DFT results

[r2SCAN+rVV10 and r2SCAN] In2Te2S (I41md): frequency of the strongest IR mode = 336 cm⁻¹, I_IR of the strongest band = 424 km/mol, total intensity of the IR-active modes = 922 km/mol, max. polar LO freq. = 350 cm⁻¹
[r²SCAN] IrAsTe (P213): frequency of the strongest IR mode = 238 cm⁻¹, I_IR of the strongest band = 318 km/mol, total intensity of the IR-active modes = 678 km/mol, max. polar LO freq. = 256 cm⁻¹
[r2SCAN+U+rVV10 and HSE06] MoO(PO4) (P4/n): frequency of the strongest IR mode = 1003 cm⁻¹, I_IR of the strongest band = 4804 km/mol, total intensity of the IR-active modes = 8694 km/mol, max. polar LO freq. = 1212 cm⁻¹
[r²SCAN] Ag2GaAlS4 (I-4): frequency of the strongest IR mode = 433 cm⁻¹, I_IR of the strongest band = 899 km/mol, total intensity of the IR-active modes = 2562 km/mol, max. polar LO freq. = 464 cm⁻¹
[r2SCAN+rVV10 and r2SCAN] Ag4HfSe4 (I-42m): frequency of the strongest IR mode = 241 cm⁻¹, I_IR of the strongest band = 288 km/mol, total intensity of the IR-active modes = 590 km/mol, max. polar LO freq. = 251 cm⁻¹
[r²SCAN] Ho2S3 (P21/m): frequency of the strongest IR mode = 179 cm⁻¹, I_IR of the strongest band = 477 km/mol, total intensity of the IR-active modes = 2368 km/mol, max. polar LO freq. = 354 cm⁻¹
[r2SCAN+rVV10 and r2SCAN] TaOI2 (C2/m): frequency of the strongest IR mode = 401 cm⁻¹, I_IR of the strongest band = 4835 km/mol, total intensity of the IR-active modes = 5399 km/mol, max. polar LO freq. = 734 cm⁻¹
[r2SCAN+rVV10 and r2SCAN] Tl2HfSe3 (P21/m): frequency of the strongest IR mode = 103 cm⁻¹, I_IR of the strongest band = 542 km/mol, total intensity of the IR-active modes = 1678 km/mol, max. polar LO freq. = 217 cm⁻¹
[r²SCAN] CaLaGaO4 (Pnma): frequency of the strongest IR mode = 315 cm⁻¹, I_IR of the strongest band = 886 km/mol, total intensity of the IR-active modes = 4966 km/mol, max. polar LO freq. = 709 cm⁻¹
[r²SCAN] TlGe3TaO9 (P-6c2): frequency of the strongest IR mode = 732 cm⁻¹, I_IR of the strongest band = 3772 km/mol, total intensity of the IR-active modes = 12616 km/mol, max. polar LO freq. = 930 cm⁻¹
[r2SCAN+rVV10 and r2SCAN] rock-salt SrTe (Fm-3m): frequency of the strongest IR mode = 122 cm⁻¹, I_IR of the strongest band = 313 km/mol, total intensity of the IR-active modes = 313 km/mol, max. polar LO freq. = 167 cm⁻¹
[r²SCAN] InF3 (Pm-3m): frequency of the strongest IR mode = 549 cm⁻¹, I_IR of the strongest band = 720 km/mol, total intensity of the IR-active modes = 1007 km/mol, max. polar LO freq. = 628 cm⁻¹